Calculated properties

tetragonal AgLi₃O₃ in P4₂/mnm was studied in LDA+U, where its shear modulus (Hill average) equals 32.64 GPa, its Young's modulus (Hill average) equals 85.98 GPa, its elastic constant C11 equals 111.3 GPa, its elastic constant C12 equals 47.34 GPa and its elastic constant C13 equals 66.28 GPa. Within PET-OMat-S (machine-learned potential), trigonal PbSi₅C₆ in P3m1 is found to have a shear modulus (Hill average) of 134.4 GPa, a Young's modulus (Hill average) of 320.2 GPa, an elastic constant C11 of 368.5 GPa, an elastic constant C12 of 77.45 GPa, an elastic constant C13 of 57.72 GPa and an elastic constant C33 of 433.5 GPa.